rhombohedral BaTiO3 (R3m) by DFT (r2SCAN) => ΔE relative to Amm2 -0.47 meV/atom